(In, Sb) co-doped rutile TiO2 with 1 In and 1 Sb on Ti sites in 8 formula units, lowest-energy configuration in the search, zero-stress geometry, symmetry Cm / HSE06 on r2SCAN+rVV10 geometries (remark: not checked against measurements) / calculated band gap 3.55 eV
pristine Pt(111), surface Pt atom (bonded to 9 Pt, and to C of the adsorbate; 0.1 Å above the adsorbate-free surface's top heavy atom) beside the adsorbed product of the step RuCp2 → Ru(C5H5)* + C5H5*, surface concentration Γ = 0.94 nm⁻² / RPBE ΔSCF on r2SCAN+rVV10 geometries (remark: its lab check passed, but had no case like this; the program warned about the relaxation's electronic state; the product may have lower forms) / Pt 4f7/2 core-level binding energy relative to EF (calibrated against one experimental peak) 71.42 eV / EB(Pt 4f7/2) − EB(substrate Pt 4f7/2) 0.36 eV
gaseous Mo(allyl), name: (allyl)molybdenum / ωB97M-V//ωB97X-D3(BJ) / ground-state multiplicity 4
rutile-phase TiO2 containing 2 Al in place of Ti and 1 vacant O site per 16 formula units, lowest arrangement found, (100) film at -2% biaxial strain, space group Cm, the ideal rutile cell's axes / PBEsol on r2SCAN+rVV10 geometries (remark: not checked against measurements; the rutile cell can't hold a distortion that may lower it) / mean Born dynamical charge of oxygen in the a direction -2.78 e / average O Born charge Z* parallel to b -2.63 e / Born effective charge along c averaged over all O ions -3.43 e